Computed values

tetragonal La2Ag3Zn4In (P-4m2, tetragonal), neutral indium on the silver site (InAg) (5-fold site), 30-atom supercell, referenced to the pure elements by PBEsol -> formation energy -0.29 eV